We ran r2SCAN+rVV10 on P21/c ZrO2 with N substituting on 3.12% of anion sites, charge-balanced by O vacancies at 1.56% site concentration (clamping: polar-phase (001) plane at 0% biaxial strain, orientation: lowest in energy for this phase, cell: Zr32O61N2) and found that its mean Bader charge of N is -1.71 e.